Computed values

the polar dissociation of an isolated LuOCl molecule to LuO⁺ and Cl⁻ by electron impact was studied in CCSD(T)//ωB97X-D3(BJ) (remark: not checked against measurements), where its thermochemical threshold energy at 0 K equals 7.60 eV.

Within transition-state theory on rev-vdW-DF2//r2SCAN+rVV10, MoCl5 adsorbed on a full inhibitor layer of ethanol (bound by EtOH + OH* → C2H5O* + H2O; 5.9 per nm²) on amorphous HfO2 with 6.7 OH/nm² (supercell area of 1.19 nm²) (remark: not checked against measurements; one patch of a glass that a learned potential made; with estimated vibrations) is found to have a Arrhenius activation energy of molecular desorption (400 °C) of 0.48 eV, a log10 of the rate constant of molecular desorption in s⁻¹ (250 °C) of 11.9 and a log10 of the rate constant of molecular desorption in s⁻¹ (400 °C) of 13.0.

An ordered monolayer of the aminosilane C6H17NSi (O-H* + R-SiMe2(NMe2) → O-SiMe2R* + HNMe2, R = ethyl) on α-quartz SiO2(0001) with a surface concentration of geminal silanols of 9.7 × 10¹⁴ cm⁻² was studied in BEEF-vdW on rev-vdW-DF2 geometries (remark: this kind of calculation missed its lab check), where its packing density with the lowest energy per molecule (out of 1.95, 2.44 and 3.25) equals 1.95 molecules/nm².

the reaction CH2NH2* → CH2* + NH2* on Si-terminated tetragonal WSi2(112) was studied in harmonic transition-state theory on RPBE//rev-vdW-DF2, where its log10 of the forward rate constant in s⁻¹ (200 °C) equals 2.2, its log10 of the forward rate constant in s⁻¹ (300 °C) equals 4.1 and its log10 of the forward rate constant in s⁻¹ (400 °C) equals 5.4.

the vapor-phase oxidative addition (OA) step RhCl(CO) + NH3 → RhH(NH2)Cl(CO) was studied in CCSD(T)//ωB97X-D3(BJ) (remark: the same calculation in ωB97M-V missed its lab check on activation energies; its basis overbinds saddles with such heavy atoms, so the barrier is probably too low), where its activation enthalpy at 298 K (from separated reactants, triplet path) equals 113.9 kJ/mol.

Within transition-state theory on r2SCAN+rVV10 with PBEsol's prefactor, Mo on Cu(111)-supported pseudomorphic bilayer Co (one adatom) (remark: not checked against measurements; the added element's arrangement is assumed) is found to have a rate per path of hopping in the easiest direction (25 °C) of 1.6e+08 s⁻¹, a rate per path of hopping in the easiest direction (100 °C) of 1.2e+09 s⁻¹, a rate per path of hopping in the easiest direction (250 °C) of 1.2e+10 s⁻¹ and a rate per path of hopping in the easiest direction (400 °C) of 4.2e+10 s⁻¹.

Within binary-encounter-Bethe (BEB) theory on Hartree-Fock orbitals with an ωB97M-V threshold, gaseous MoO2(acac)2 (name: bis(acetylacetonato)dioxomolybdenum) (remark: not checked against measurements; Hartree-Fock's electronic state may differ from DFT's) is found to have a peak total electron-impact ionization cross section of 32.4 Å² and an electron energy at the peak of the ionization cross section of 88 eV.

A Ga atom (bonded to 5 O; 3.05 Å from the defect) at an O vacancy holding two H (charge +2; as one H on metal and a hydroxyl; the missing O was bonded to 1 In and 3 Ga; nearest metals Ga at 1.9 Å, Ga at 2.2 Å, Ga at 2.3 Å, In at 2.5 Å and Ga at 3.6 Å) in amorphous In-Ga oxide (In:Ga = 1:5) was studied in DFT-r2SCAN (remark: such values missed their lab check; a learned potential made the glass; the sign means little, as η is near 1), where its quadrupole coupling C_Q of ⁷¹Ga equals 16.7 MHz and its field-gradient asymmetry η equals 0.96.

the reaction Ti(NH2)F2* → Ti(HF)(NH)F* on N/Ti-terminated TiN(100) was studied in optB88-vdW//rev-vdW-DF2 (remark: this method puts whole depositions too far uphill), where its reaction energy (each species adsorbed separately) equals 2.20 eV.

Within r2SCAN+rVV10, C/O co-substituted wurtzite-type Al0.75Sc0.25N with anion fractions x_C = 4.17% and x_O = 4.17% (fully relaxed, single Al36Sc12C2N44O2 SQS, single domain) (remark: not checked against measurements) is found to have a piezoelectric constant e33 of 2.50 C/m², a piezoelectric constant e31 of -0.81 C/m², a piezoelectric constant e15 of -0.25 C/m² and a piezoelectric constant e31,f of a clamped film of -2.15 C/m².

Within r2SCAN-D4//ωB97X-D3(BJ), dissociative electron attachment to gas-phase ReO3H yielding O⁻ and ReO2H (remark: not checked against measurements; a ground state's spin is unsure) is found to have a thermochemical threshold energy at 0 K of 5.49 eV.

The reaction Si-H* + BuSH → Si-SBu* + H2 (BuSH = butanethiol) on Si(110), with one H on each top Si atom (1.25 nm² cell) was studied in rev-vdW-DF2//r2SCAN+rVV10 (remark: not checked against measurements), where its reaction energy (from the separated reactants to the adsorbed products) equals -0.78 eV, its reaction energy (from the separated reactants to the separated products) equals -0.73 eV and its desorption energy of the gaseous product equals 0.05 eV.

La2B3Cl (P-6m2) (r2SCAN structure) was studied in PBEsol + Boltzmann transport with a constant mean free path (remark: the same calculation in r2SCAN missed its lab check; the mean Hall coefficient's sign depends on the scattering that is assumed), where its ordinary weak-field Hall coefficient at 295 K (negative if electron-like) (field along a) equals -3.08 ×10⁻¹⁰ m³/C, its ordinary weak-field Hall coefficient at 295 K (negative if electron-like) (field along c) equals 0.189 ×10⁻¹⁰ m³/C and its ordinary weak-field Hall coefficient at 295 K (negative if electron-like) (averaged over directions) equals -1.99 ×10⁻¹⁰ m³/C.

A Zn atom (neighbours O at 1.94, 1.95, 1.95 and 2.06 Å; nearest metal Ga at 3.10 Å; 2.58 Å from the defect) at interstitial H (charge +1; as a hydroxyl; nearest metals Zn at 2.5 Å, In at 2.5 Å, Ga at 2.5 Å, Zn at 2.6 Å and In at 2.7 Å) in amorphous multicomponent oxide with In, Ga and Zn cations in a mole ratio of 1:3:2 was studied in DFT-r2SCAN (remark: such values missed their lab check; a learned potential made the glass), where its quadrupole coupling C_Q of ⁶⁷Zn equals 18.5 MHz and its field-gradient asymmetry η equals 0.36.

an isolated pair of neutral O and Rb atoms (lowest electronic state found, classical scattering by the repulsive part of the potential, Rb striking O at rest, by laboratory energy) was studied in scalar-relativistic r2SCAN (remark: not checked against measurements), where its nuclear stopping cross section (at 634 eV) equals 442 eV Å², its nuclear stopping cross section (at 1903 eV) equals 802 eV Å², its nuclear stopping cross section (at 6342 eV) equals 1270 eV Å² and its nuclear stopping cross section (at 19026 eV) equals 1690 eV Å².

The reaction AsH2C(CH3)3(g) → AsHC(CH3)3* + H* (dissociative adsorption) at two bonded surface atoms (bare Ge and bare Ge) on otherwise H-covered Ge(110) (1.36 nm² cell) was studied in r2SCAN+rVV10, where its zero-point correction to the activation barrier (from the adsorbed state) equals -0.10 eV, its zero-point correction to the transition-state energy (relative to the separated reactants) equals -0.07 eV, its zero-point correction to the adsorption energy before reaction equals 0.03 eV and its zero-point correction to the reaction energy (from the separated reactants to the product) equals 0.01 eV.